DFT results

compound	space group	method	calculated E_gap [eV]
cubic ZrAuIn	F-43m	HSEsol	0.67